Computed values

[r2SCAN] Cu4Zn5 in I4/mmm: average Bader volume of Cu = 12.6 Å^3, average Bader volume of Zn = 12.7 Å^3
[r2SCAN] TiNb2Sn in P4/mmm: average net Bader charge per Ti atom = 1.01 e, average net Bader charge per Nb atom = 0.09 e, average net Bader charge per Sn atom = -1.18 e
[r2SCAN] HfZr4Ru in C2/m: Hf-5d N(E_F) per eV per Hf atom = 0.66, Zr-4d N(E_F) per eV per Zr atom = 0.64, Ru-4d N(E_F) per eV per Ru atom = 0.20
[r2SCAN + spin-orbit coupling] ordered Mg2Sn0.75Ge0.25 in Pm-3m: depth of the split-off band below the valence-band maximum = 0.42 eV, valence-band spin splitting = 0.00 meV, linear spin-splitting coefficient for holes = 0.00 eV Å, energy separation of the spin-split conduction bands = 0.00 meV, linear spin-splitting coefficient of the conduction band = 0.00 eV Å